{"compound": "Cd2TeSe", "space_group": "P-4m2", "system": "interstitial O", "method": "r2SCAN+rVV10", "binding energy Eb of one inserted O atom [eV]": 0.20, "ΔV on adding one O atom [Å3]": 7.9, "change in total magnetization of the cell upon insertion of one O atom [μB]": 0.00}
{"compound": "Hg5Ga2Se8", "space_group": "I-4m2", "method": "G₀W₀@r2SCAN (with r2SCAN's spin-orbit coupling added)", "theoretical direct QP gap (G₀W₀+SOC) [eV]": 0.85, "theoretical energy of the minimum direct gap above Eg in G₀W₀ with SO coupling [eV]": 0.00}
{"compound": "AgRhS₂", "space_group": "R3m, #160", "method": "DD-r2SCANH with spin-orbit coupling", "offset of the lowest direct gap above the band gap computed with DD-r²SCANH [eV]": 0.18}
{"compound": "(100) zircon-type ScVO₄ surface", "system": "atoms: as cut, against: InP", "method": "band alignment (HSE06, as a correction to r2SCAN+rVV10)", "ΔEc relative to InP (HSE06) [eV]": -0.30, "HSE06 valence band offset (hole barrier) from InP [eV]": 3.04, "minimum band offset relative to InP (HSE06) [eV]": -0.30}
{"compound": "Ca₆TiO₈", "space_group": "Fm3̄m, #225", "method": "HSE", "formation energy E_f of the most favorable swap defect between two different elements [eV]": 2.25}
{"compound": "BaBi₂Ta₂O₉", "space_group": "Fmm2, #42", "method": "HSE", "theoretical Eg [eV]": 3.8}
{"compound": "Y₅AsS₄", "space_group": "Immm, #71", "method": "HSE", "theoretical Eg [eV]": 0.0}
{"compound": "(0001) K₂Sn₂O₃ surface", "space_group": "R3̄m, #166", "method": "HSE06, as a correction to r2SCAN+rVV10", "remark": "the crystal distorts in a learned potential", "IP_HSE06 [eV]": 2.68, "electron affinity χ calculated with HSE06 [eV]": 1.13}
{"compound": "Ca₂PbN₂", "space_group": "P4₂/mbc, #135", "method": "r²SCAN", "theoretical Eg [eV]": 0.0}
{"compound": "Y₇ZrNb₈O₃₂", "space_group": "P1, #1", "method": "r2SCANh", "atomic volume [A^3/atom]": 12}
{"compound": "Tl₂MgSnS₄", "space_group": "I4̄2m, #121", "method": "r²SCAN", "density ρ [g/cm3]": 5.50, "ΔE vs. competing phases [meV/atom]": 26, "cohesive energy per atom [eV per atom]": 3.38}
{"compound": "Ta3Ru5B2", "space_group": "P4/mbm", "system": "(110) surface, slab: large", "method": "BEEF-vdW, on RPBE's structures", "BEEF-vdW adsorption energy of CO [eV]": -3.59}
{"compound": "MnPtAsO₆", "space_group": "P3̄1c, #163", "method": "r2SCAN+rVV10", "formation enthalpy [eV per atom]": -1.3}
{"compound": "Mg3Pd3Zn2", "space_group": "R3m", "method": "r2SCAN+rVV10", "magnetic moment [μB per atom]": 0.0}
{"compound": "Ti₃Sn₇O₂₀", "space_group": "Cmmm, #65", "method": "r2SCAN+rVV10", "density ρ [g/cm3]": 6.22, "ΔE vs. competing phases [meV/atom]": 28, "cohesive energy per atom [eV per atom]": 5.55}
{"compound": "Al₂BiP", "space_group": "I4̄2d, #122", "method": "r²SCAN", "atomic volume [A^3/atom]": 26}
{"compound": "BaSm₂Se₄", "space_group": "Pnma, #62", "method": "r2SCAN+rVV10", "atomic volume [A^3/atom]": 30}
{"compound": "(0001) CaNi₆Si₄ surface", "space_group": "P6̄m2, #187", "system": "no spin", "method": "r²SCAN", "surface formation energy [J/m2]": 1.8}
{"compound": "BiIn₃Te₂", "space_group": "P3m1, #156", "method": "r2SCAN+rVV10", "magnetic moment [μB per atom]": 0.0}
{"compound": "MgRu₂Sb", "space_group": "Fm3̄m, #225", "method": "GGA-PBEsol", "bulk modulus [GPa]": 189}
{"compound": "CsTaI₆", "space_group": "C2/c, #15", "method": "HSE", "theoretical minimum direct band gap [eV]": 1.65}
{"compound": "HfPtZn", "space_group": "Pnma, #62", "method": "r²SCAN", "theoretical Eg [eV]": 0.0}
{"compound": "Ca₁₆ON₈F₇", "space_group": "P1̄, #2", "method": "HSE", "remark": "the magnetic order is undecided", "largest site-resolved magnetic moment [μB]": 0.41, "net magnetization [T]": 0.02, "energetic preference for ferromagnetism over the lowest-lying alternative ordering [meV per magnetic atom]": 0.0}
{"compound": "RbNbO3", "space_group": "C2/m", "method": "r²SCAN", "formation enthalpy [eV per atom]": -2.7}